First-principles data

Formula  Space group  Case  Functional  Remark  Result
Ru(0001), with a quarter layer of O in hcp hollows (2×2)  -  C atom (bonded to O and 2 C) of intact adsorbed acetone, coverage 0.99 per nm²  r²SCAN on r²SCAN+rVV10 geometries  -  Bader charge of C (ground state) 0.92 e; Bader charge of C (with the core hole, counting its charge) -0.20 e; adsorbate's gain of Bader electrons with the core hole (which overstates the charge transfer) 1.02
Ir(111) surface with a 1/4 ML (2×2) oxygen overlayer in fcc hollow sites  -  C atom (in CH3; bonded to 3 H, and to O of the surface) of reacted AlHMe2 (split into CH3Al (on Ir and O), H (on Ir) and CH3 (on O)), coverage 0.98 per nm²  r²SCAN on r²SCAN+rVV10 geometries  other products may be lower  Bader charge of C (ground state) 0.45 e; Bader charge of C (with the core hole, counting its charge) -0.61 e; adsorbate's gain of Bader electrons with the core hole (which overstates the charge transfer) 0.79
gaseous bis(1-dimethylamino-2-methyl-2-propoxo)nickel (Ni(dmamp)2)  -  C atom (bonded to 2 H, N and C; one of 2 alike), isolated molecule  r²SCAN on r²SCAN+rVV10 geometries  -  Bader charge of C (ground state) 0.34 e; Bader charge of C (with the core hole, counting its charge) -0.76 e
amorphous SiO2 with 4.1 OH per nm²  -  C atom (in a molecule with no bond to the surface; bonded to 3 H and C) of intact adsorbed BuNH2, coverage 0.69 per nm²  r²SCAN on r²SCAN+rVV10 geometries  one small patch, and a learned potential made the glass; the surface is metastable, as it has a lower form  Bader charge of C (ground state) 0.02 e; Bader charge of C (with the core hole, counting its charge) -1.08 e; adsorbate's gain of Bader electrons with the core hole (which overstates the charge transfer) 0.06
GaP  F4̄3m, #216  P-site C at the (111) ISF, charge -1  r²SCAN (VASP)  -  Bader charge of C (on the site nearest the fault plane) -1.3 e; shortest C-Ga distance (on the site nearest the fault plane) 2.038 Å; displacement of C off its site (on the site nearest the fault plane) 0.00 Å; Bader charge of C (far from the fault) -1.3 e; shortest C-Ga distance (far from the fault) 2.037 Å; displacement of C off its site (far from the fault) 0.00 Å
clean RuAl(110) surface  -  C atom (bonded to 3 H and C; one of 2 alike) of intact adsorbed AlMe2(OiPr), coverage 1.00 per nm²  r²SCAN on r²SCAN+rVV10 geometries  at best metastable, as a reacted form is lower  Bader charge of C (ground state) -0.01 e; Bader charge of C (with the core hole, counting its charge) -1.11 e; adsorbate's gain of Bader electrons with the core hole (which overstates the charge transfer) 0.45; range of the initial-state C 1s shifts over the like atoms (highest less lowest) 0.08 eV
Si₀.₅Ge₀.₅(100)-(2×1):H with one H per dimer atom  -  C atom (in C4H10Al; bonded to 2 H, C and Al; one of 2 alike) of reacted AlEt3 (split into C4H10Al (on Ge) and C2H5 (on Si)), coverage 0.82 per nm²  r²SCAN on r²SCAN+rVV10 geometries  one random arrangement of the alloy; other products may be lower  Bader charge of C (ground state) -0.66 e; Bader charge of C (with the core hole, counting its charge) -1.35 e; adsorbate's gain of Bader electrons with the core hole (which overstates the charge transfer) 0.21
hydroxylated α-Al₂O₃(0001) (15.3 bridging OH/nm²)  -  C atom (in C4H10Ga; bonded to 2 H, C and Ga; one of 2 alike) of the adsorbed product of the step O-H* + GaEt3 → O-GaEt2* + C2H6, coverage 0.73 per nm²  r²SCAN on r²SCAN+rVV10 geometries  the product may have lower forms  Bader charge of C (ground state) -0.29 e; Bader charge of C (with the core hole, counting its charge) -1.15 e; adsorbate's gain of Bader electrons with the core hole (which overstates the charge transfer) 0.13
β-Si3N4(0001) with 6.0 NH2 and 6.0 NH per nm²  -  C atom (in C2H4O; bonded to 3 H and C) of reacted MeCHO (turned into C2H6NO (with NH2 from the slab, on Si)), coverage 0.67 per nm²  r²SCAN on r²SCAN+rVV10 geometries  other products may be lower  Bader charge of C (ground state) 0.00 e; Bader charge of C (with the core hole, counting its charge) -1.11 e; adsorbate's gain of Bader electrons with the core hole (which overstates the charge transfer) 0.23
uncovered (110) face of molybdenum  -  C atom (bonded to 3 H and C) of intact adsorbed BuSH, coverage 0.89 per nm²  r²SCAN on r²SCAN+rVV10 geometries  at best metastable, as a reacted form is lower; the hole is probably overscreened in this small cell  Bader charge of C (with the core hole, counting its charge) -1.12 e; adsorbate's gain of Bader electrons with the core hole (which overstates the charge transfer) 0.38
uncovered (110) face of tungsten  -  C atom (in C6H17N3Si; bonded to 3 H and N; C-N 1.45 Å) of reacted SiH(NMe2)3 (split into C6H18N3Si (on W) and H (on W)), coverage 0.88 per nm²  r²SCAN on r²SCAN+rVV10 geometries  other products may be lower; the hole is probably overscreened in this small cell  Bader charge of C (with the core hole, counting its charge) -0.76 e; adsorbate's gain of Bader electrons with the core hole (which overstates the charge transfer) 0.50
adsorbate-free Si(100) with buckled Si-Si dimers in a p(2×2) arrangement  -  C atom (in C2H6Al; bonded to 3 H and Al; one of 2 alike) of reacted AlMe3 (split into C2H6Al (on Si) and CH3 (on Si)), coverage 0.85 per nm²  r²SCAN on r²SCAN+rVV10 geometries  other products may be lower  Bader charge of C (ground state) -0.71 e; Bader charge of C (with the core hole, counting its charge) -1.34 e; adsorbate's gain of Bader electrons with the core hole (which overstates the charge transfer) 0.26; range of the initial-state C 1s shifts over the like atoms (highest less lowest) 0.06 eV
clean TiN(100) surface  -  C atom (bonded to 2 H and 2 C; 2.9 Å above the adsorbate-free surface's top heavy atom) of intact adsorbed butanal, coverage 0.86 per nm²  r²SCAN on r²SCAN+rVV10 geometries  -  Bader charge of C (ground state) 0.07 e
pristine am-InGaZnO₄ surface  -  C atom (in C4H10Ga; bonded to 3 H and C; one of 2 alike) of reacted GaEt3 (split into C4H10Ga (on O) and C2H5 (on Ga)), coverage 0.86 per nm²  r²SCAN on r²SCAN+rVV10 geometries  one small patch, and a learned potential made the glass; other products may be lower  Bader charge of C (ground state) -0.01 e; Bader charge of C (with the core hole, counting its charge) -1.09 e; adsorbate's gain of Bader electrons with the core hole (which overstates the charge transfer) 0.16; range of the initial-state C 1s shifts over the like atoms (highest less lowest) 0.19 eV
OH-terminated m-HfO₂(1̄11) (terminal OH: 2.3 nm⁻², bridging OH: 2.3 nm⁻²)  -  C atom (bonded to O and Ru; one of 3 alike) of intact adsorbed tricarbonyl(2,3-dimethylbutadiene)ruthenium, coverage 0.76 per nm²  r²SCAN on r²SCAN+rVV10 geometries  -  Bader charge of C (ground state) 0.96 e; range of the initial-state C 1s shifts over the like atoms (highest less lowest) 0.26 eV
clean hexagonal La₂O₃(0001)  -  C atom (in C2H6N; bonded to 3 H and N, and to La of the surface; C-N 1.47 Å, C-surface La 3.06 Å) of the adsorbed product of the step Hf(NMe2)4 → Hf(NMe2)3* + NMe2*, coverage 0.83 per nm²  r²SCAN on r²SCAN+rVV10 geometries  the product may have lower forms; a little less sure, as it converged slowly  Bader charge of C (with the core hole, counting its charge) -0.79 e; adsorbate's gain of Bader electrons with the core hole (which overstates the charge transfer) 0.14